- short-circuited Pt(111)/wurtzite Al0.67Sc0.33N(0001)/Pt(111) capacitor, thickness 8 cation planes, zigzag-ordered alloy, fcc Pt electrode strained to the film, abrupt single-domain model, top-interface electrode layer adjacent to the film made entirely of Ru, polarization oriented away from the top interface: TASK on r²SCAN+rVV10 geometries (remark: not checked against measurements; an electrode reconstructed) top-interface electron barrier change from the unmodified interface -0.34 eV
- shorted FeCAP made of (111)-oriented Pca21 Hf0.5Zr0.5O2 and Ru(0001) electrodes, 6 cation planes, ordered alloy, hcp Ru strained to fit the film, single-domain abrupt model, P vs cubic fluorite, top-interface electrode layer of W instead of Ru, P↑ toward the top: LDA on r²SCAN+rVV10 geometries (remark: not checked against measurements; the film became distorted at an interface) top-interface electron barrier change from the unmodified interface -0.67 eV